First-principles data

Task: estimate the rev-vdW-DF2 result for decomposition of AlH(CH3)2* to Al(CH3)2* + H* on Al/Ni-terminated NiAl(110) preloaded with 2.4 (Cp)/nm² (simulation cell of 1.64 nm² in the surface plane) (remark: this method missed its lab check on clean surfaces' barriers; the layer rearranges into a higher form than its reference, and a lower one may exist; the search may have missed a lower arrangement of the layer).
Answer: activation energy (Ea) relative to the adsorbed reactant state 0.14 eV and Ea,rev (from separately adsorbed products) 0.22 eV

Q: What does r2SCAN+rVV10//rev-vdW-DF2 give for the reaction CH3F* → CH3* + F* on Al-terminated Ni2Al3(10-11) (remark: the same calculation in rev-vdW-DF2 missed its lab check; a structure isn't fully relaxed)?
A: The activation energy (Ea) relative to the adsorbed reactant state is 0.33 eV and the apparent activation energy relative to the gas-phase reactant is -0.11 eV.

Q: What does rev-vdW-DF2 give for the reaction Rh(MeCp)(chd)* → Rh(chd)* + (MeCp)* on Rh(211) precovered with 7.9 NH per nm² (1.78 nm² cell, chd: 1,3-cyclohexadiene) (remark: this method missed its lab check on clean surfaces' barriers; getting through the layer probably has a higher barrier)?
A: The activation energy (Ea) relative to the adsorbed reactant state is 0.77 eV and the apparent activation energy relative to the gas-phase reactant is -0.23 eV.

Q: What does r2SCAN+rVV10//rev-vdW-DF2 give for the reaction Ir(EtCp)(chd)* → Ir(cyclo[CH2CHCHCHCHCH])(EtCp)* + H* on Ir(211) precovered with 1.6 (EtCp) per nm² (1.82 nm² cell, chd: 1,3-cyclohexadiene) (remark: the same calculation in rev-vdW-DF2 missed its lab check on clean surfaces' barriers; an adsorbate's ring lies on the surface, and has nearly left its metal)?
A: The activation energy (Ea) relative to the adsorbed reactant state is 0.35 eV.

Task: estimate the rev-vdW-DF2 result for TMEDA* → CH3N(CH2)CH2CH2N(CH3)CH3* + H* on CoSi2(110) with Co/Si termination (tmeda: tetramethylethylenediamine) (remark: this method missed its lab check).
Answer: activation energy (Ea) relative to the adsorbed reactant state 0.96 eV and apparent activation energy relative to the gas-phase reactant -0.53 eV

Task: estimate the RPBE//rev-vdW-DF2 result for dissociation of adsorbed SiBr2 into SiBr* and Br* on Si-terminated Mo5Si3(110).
Answer: activation energy (Ea) relative to the adsorbed reactant state 0.63 eV and apparent activation energy relative to the gas-phase reactant -1.17 eV

Task: estimate the rev-vdW-DF2 result for the reaction Ru(CH2CHCHCH2)(PhEt)* → Ru(PhEt)* + CH2CHCHCH2* on Ru(0001) precovered with 3.8 NH per nm² (1.59 nm² cell, PhEt: ethylbenzene) (remark: this method missed its lab check on clean surfaces' barriers; a bond is so stretched that an adsorbate may be little more than its pieces; the barrier may be far too high, as the path may not begin at the reactant's lowest pose; DFT didn't follow the whole path).
Answer: activation energy (Ea) relative to the adsorbed reactant state 0.86 eV

Q: What does optB88-vdW//rev-vdW-DF2 give for *Al(C2H5)F2 → *Al(C2H5)F + *F on the Al/Ru-terminated RuAl(110) facet (remark: the same calculation in rev-vdW-DF2 missed its lab check; the top lies below the separated reactants or products)?
A: The activation energy (Ea) relative to the adsorbed reactant state is 0.51 eV and the apparent activation energy relative to the gas-phase reactant is -1.28 eV.

Task: estimate the rev-vdW-DF2 result for the dissociation of Si(CH3)3(OC(CH3)(CHC(CH3)(O)))* into acac* and Si(CH3)3* on the Pt(111) surface (acac: acetylacetonate) (remark: this method missed its lab check).
Answer: activation energy (Ea) relative to the adsorbed reactant state 1.23 eV and apparent activation energy relative to the gas-phase reactant -0.58 eV

Q: What does rev-vdW-DF2 give for the reaction SiH3SiHSiH3* → SiH3SiH* + SiH3* on Ni/Si-terminated NiSi(010) (axes b < a < c) (remark: this method missed its lab check; the surface itself rearranges; an adsorbate has partly split)?
A: The activation energy (Ea) relative to the adsorbed reactant state is 0.24 eV.

Task: estimate the optB88-vdW//rev-vdW-DF2 result for the reaction Ti(N(CH3)2)2Cl2* → Ti(N(CH3)2)Cl2* + N(CH3)2* on Al-terminated γ-TiAl(110) precovered with 3.7 N(CH3)2 per nm² (simulation cell of 1.37 nm² in the surface plane) (remark: the same calculation in rev-vdW-DF2 missed its lab check on clean surfaces' barriers; the layer rearranges into a higher form than its reference, and a lower one may exist).
Answer: activation energy (Ea) relative to the adsorbed reactant state 2.59 eV and apparent activation energy relative to the gas-phase reactant 1.75 eV

Q: What does rev-vdW-DF2 give for the reaction Mo((CH3)3CN)2(N(CH3)2)2* → Mo((CH3)3CN)2(N(CH3)2)* + N(CH3)2* on Si-terminated tetragonal MoSi2(112) precovered with 1.8 (CH3)3CN per nm² (simulation cell of 1.65 nm² in the surface plane) (remark: this method missed its lab check on clean surfaces' barriers; the surface itself rearranges; the barrier may be far too high, as the path may not begin at the reactant's lowest pose; the layer rearranges into a higher form than its reference, and a lower one may exist)?
A: The activation energy (Ea) relative to the adsorbed reactant state is 0.95 eV.

Task: estimate the r2SCAN+rVV10//rev-vdW-DF2 result for the reaction MoO2Br2* → MoOBr2* + O* on Mo(321) precovered with 16.2 B per nm² (1.11 nm² cell) (remark: the same calculation in rev-vdW-DF2 missed its lab check on clean surfaces' barriers; it may split as it lands; the barrier may be too high, as the path starts above the reactants' lowest state; the surface itself rearranges; the layer rearranges into a higher form than its reference, and a lower one may exist; the search may have missed a lower arrangement of the layer; a lower path, on which other bonds change too, may exist; further bonds break past the saddle).
Answer: activation energy (Ea) relative to the adsorbed reactant state 0.87 eV

Q: What does optB88-vdW//rev-vdW-DF2 give for the ZrBr4* → ZrBr3* + Br* step on Al-terminated D0₂₃-ZrAl3(110) (remark: the same calculation in rev-vdW-DF2 missed its lab check)?
A: The activation energy (Ea) relative to the adsorbed reactant state is 0.76 eV and the apparent activation energy relative to the gas-phase reactant is -1.75 eV.

Q: What does r2SCAN+rVV10//rev-vdW-DF2 give for the reaction CH2CCHCCH2* → CH2CCCCH2* + H* on Sc/Si-terminated ScSi(010) (axes c < a < b) (remark: the same calculation in rev-vdW-DF2 missed its lab check)?
A: The activation energy (Ea) relative to the adsorbed reactant state is 1.39 eV.

Q: What does optB88-vdW//rev-vdW-DF2 give for the step CHNH2* → NH2* + CH* on the (001) surface of η2-CuAl (b < c < a) with Al/Cu termination (remark: the same calculation in rev-vdW-DF2 missed its lab check)?
A: The activation energy (Ea) relative to the adsorbed reactant state is 0.93 eV.